Simulation summary

1. Mo(110) with no preadsorbed species, band of the scissor of CH2 bonded to three Mo (one mode per cell) at the reacting site after the step Me* → CH2* + H* (earlier: Me is adsorbed alone), A_cell = 1.1 nm²: r2SCAN+rVV10 (remark: such values missed their lab check in r2SCAN+rVV10; the product may have lower forms) vibrational frequency in the harmonic approximation 1408 cm⁻¹, harmonic frequency with H replaced by D 1020 cm⁻¹
2. monolayer graphene in vacuum, one impact of a neutral 25 eV Ne atom, incident along the normal, aimed at a point 0.1 Å from the highest C atom, on a line that passes 0.10 Å from C at the top and 1.36 Å from C at the top, slab at 0 K, at the moment of the greatest force on the projectile: PBEsol on r2SCAN geometries (remark: not checked against measurements; one trajectory, not a mean) potential energy relative to the slab at rest and the projectile at infinity 14.71 eV